Zn2CdMgS4 (No. 156), -3% uniaxial strain along [0001] by PBEsol → hole mass (harmonic mean over directions) 0.469 m_e, energy relative to the unstrained cell 5.054 meV/atom, uniaxial stress, positive in tension -2.507 GPa